Within DFT (PBEsol), the neutral cobalt vacancy in Fe2CoNiB2 [Fmm2, No. 42] (36-atom cell) is found to have a density of states within about 0.4 eV of the Fermi energy of 0.906 states/eV per atom, a spin polarization near the Fermi level of -23.22 %, a net spin magnetisation per cell of 24.98 μ_B and a highest spin magnetic moment among all atomic sites of 1.754 μ_B.